With r2SCAN, we obtain for Cd2STe in P3m1 ((0001)-plane biaxial strain: +2%) (remark: without LO-TO splitting) a highest optical phonon frequency at Γ of 251 cm⁻¹.
With MACE-MPA-0 (machine-learned potential), we obtain for TiNb3Li4 in Im-3m (-3% biaxial strain in the (111) plane) (remark: without LO-TO splitting) a highest optical phonon frequency at Γ of 502 cm⁻¹.
With SevenNet-0 (machine-learned potential), we obtain for HfNb2TiSi8 in Cm (remark: without LO-TO splitting) a highest optical phonon frequency at Γ of 373 cm⁻¹.
Calculations on 2H-chromium diselenide ((0001)-plane biaxial strain: -2%) with rev-vdW-DF2 (remark: without LO-TO splitting) yield a highest optical phonon frequency at Γ of 402 cm⁻¹.
Calculations on Sc2Zr2O7 in Fd-3m with r²SCAN+D3(BJ) (remark: without LO-TO splitting) yield a highest optical phonon frequency at Γ of 809 cm⁻¹.
With PBE, we obtain for Sr2TiPbO6 in P4/mmm (remark: without LO-TO splitting) a highest optical phonon frequency at Γ of 725 cm⁻¹.
Calculations on α-zirconium ((0001)-plane biaxial strain: -2.4%) with PBEsol (remark: without LO-TO splitting) yield a highest optical phonon frequency at Γ of 174 cm⁻¹.
With MACE-MPA-0 (machine-learned potential), we obtain for Sr2HfZrO6 in I4/m (remark: without LO-TO splitting) a highest optical phonon frequency at Γ of 775 cm⁻¹.